[SnF3(OH)2(H2O)]⁻(aq) (octahedral structure, 2S + 1 = 1) was studied in ωB97M-V/SMD//B3LYP-D4 with no outer waters, where its lowest Sn–F bond order (Wiberg) equals 0.44, its highest Wiberg bond index (WBI) between Sn and F equals 0.46, its Sn–OH Wiberg bond index equals 0.61 and its Sn–OH2 Wiberg bond index equals 0.26.
aqueous [SnF5(H2O)]⁻ (octahedral, singlet) was studied in ωB97M-V/SMD//B3LYP-D4 with no outer waters, where its lowest Sn–F bond order (Wiberg) equals 0.48, its highest Wiberg bond index (WBI) between Sn and F equals 0.49 and its Sn–OH2 Wiberg bond index equals 0.31.